At the PET-OMat-S (machine-learned potential) level, orthorhombic GaMgSr [#62] shows a Hill shear modulus of 15.85 GPa, an E_Hill of 40.53 GPa, a maximum zone-centre phonon frequency ω_max of the modelled cell of 198.2 cm^-1, a Hill-averaged Poisson ratio of 0.279, a polycrystalline longitudinal sound velocity of 3.788 km/s and a transverse sound velocity vt of the polycrystalline aggregate of 2.098 km/s.
At the r2SCAN level, tetragonal Ru3Sc4Si(110) [#123] (slab thickness = 4.6 Å) shows a near-Fermi-level density of states (DOS, window half-width ≈ 0.2 eV) of 0.846 states/eV per atom.
According to HSE06, Mg6BiSbN [F-43m] has a near-Fermi-level density of states (DOS, window half-width ≈ 0.4 eV) of 0.346 states/eV per atom and a ΔH_mix relative to Mg6Bi2N (Fm-3m) and Mg6Sb2N (Fm-3m) of 3.436 meV atom⁻¹.
At the r2SCAN level, the point defect Ga(Ni) in monoclinic NiPd3Co2 [#8] (1/6 substitution) (remark: doubtful: the cells may differ in a second way, such as a distortion that only some of them made, so their differences needn't come from the stated change) shows a lattice parameter a of 13.45 Å, a b-axis lattice constant of 2.695 Å, a unit cell dimension c of 4.629 Å, a mean distance between the dopant and its 12 nearest neighbours of 2.661 Å and a change in cell volume per atom of 0.809 %.
At the HSE06 level, a (001)-oriented surface of ferberite (iron(II) tungstate) [#13] (slab thickness = 9.8 Å) shows an ionisation energy of 6.89 eV.
At the PBEsol0 level, NaAl2TaO6 [R-3] shows a calculated band gap Eg of 6.88 eV.
At the r2SCAN level, the point defect Rh(Si) in chalcopyrite zinc silicon phosphide [#122] (1/8 substitution) shows a net spin magnetic moment per cell of 0.998 μ_B and a highest spin moment of any atom of 0.352 μ_B.
At the PBEsol+DMFT level, orthorhombic La4Ni3O8 (La438) [#69] shows a long-time d-shell moment in the paramagnet (maximum over sites) of 0.490 μ_B and a max. instantaneous d moment of 1.055 μ_B.
At the HSE06 level, rhombohedral Hf2BiNaO6 [#146] shows a lattice parameter a of 5.704 Å and a unit cell dimension c of 14.34 Å.
At the r2SCAN+SOC level, the point defect S(B) in orthorhombic AlMoB4 [#71] (1/16 substitution) (remark: doubtful: it includes the strain energy of another functional's geometry) shows an energy of substitution of 3.75 eV.
According to r2SCAN+D3(BJ), I substituting for S (site 1 of 3) in TiPt4S3Se7 [P3m1] (1 in 9) has an energy of substitution of 0.87 eV.
At the SevenNet-0 (machine-learned potential) level, rhombohedral Al3CuNi [#160] (remark: without LO-TO splitting) shows a highest optical phonon frequency at Γ of 372 cm^-1.